DFT results

We ran LDA on the (010) face of MoPt2-type Pt2V (Immm) (d_slab = 9.6 Å) (remark: doubtful: it includes the strain energy of another functional's geometry) and found that its specific surface energy is 3.23 J m⁻².
When the (100) surface of B11 TiAg (P4/nmm) (8.7 Å film) is calculated with EAM (force field), the specific surface energy is 1.30 J m⁻².
When the (010) surface of brookite TiO2 (Pbca) (4.6 Å film) is calculated with SevenNet-l3i5 (machine-learned potential), the specific surface energy is 0.58 J m⁻². In the lab, TiO2 (brookite, Pbca) shows a mean surface energy of 1 J/m² (calorimetry).
When the (110) face of zinc-blende mercury selenide (F-43m) (d_slab = 6.6 Å) is calculated with r²SCAN+D3(BJ) (remark: doubtful: it includes the strain energy of another functional's geometry), the specific surface energy is 0.33 J m⁻².
We ran r2SCAN on the (100) surface of Ti5VN6 (C2/m) (18.8 Å film) and found that its specific surface energy is 1.29 J m⁻².
When the (100) face of tetragonal SnGeO4 (P-42_1m) (d_slab = 7.0 Å) is calculated with LDA (remark: doubtful: it includes the strain energy of another functional's geometry), the specific surface energy is 1.35 J m⁻².
We ran PBE on the (100) face of monoclinic Al6Ag (C2/m) (d_slab = 13.0 Å) (remark: doubtful: it includes the strain energy of another functional's geometry) and found that its specific surface energy is 0.99 J m⁻².
We ran MACE-MPA-0 (machine-learned potential) on the (100) face of tetragonal BSbO4 (I-4) (d_slab = 9.6 Å) and found that its specific surface energy is 1.05 J m⁻².
We ran PET-OMAD-S (machine-learned potential) on the (100) face of orthorhombic WGeSi (Cmmm) (d_slab = 7.0 Å) and found that its specific surface energy is 1.94 J m⁻².
We ran PBE on the (001) surface of CrB-type SrSi (Cmcm) (6.1 Å film) and found that its specific surface energy is 0.71 J m⁻².
We ran PBEsol on the (001) face of wilkmanite (trinickel tetraselenide) (d_slab = 5.3 Å) and found that its specific surface energy is 0.84 J m⁻².
We ran PBE on the (010) face of monoclinic NiCoFe2 (Cm) (d_slab = 7.5 Å) and found that its specific surface energy is 2.33 J m⁻².
We ran PBE on the (11-20) surface of ZrWN2 (P-6m2) (7.3 Å film) and found that its specific surface energy is 0.91 J m⁻².
When the (110) surface of Cr3Si (Fm-3m) (8.0 Å film) is calculated with PBE (remark: doubtful: it includes the strain energy of another functional's geometry), the specific surface energy is 2.45 J m⁻².
When the (11-20) surface of CoPd (P-6m2) (4.0 Å film) is calculated with PET-OMat-S (machine-learned potential), the specific surface energy is 1.75 J m⁻².
When the (010) face of monoclinic AlGa3S6 (Cm) (d_slab = 5.5 Å) is calculated with PBE (remark: doubtful: the cells may differ in a second way, such as a distortion that only some of them made, so their differences needn't come from the stated change), the specific surface energy is 0.16 J m⁻².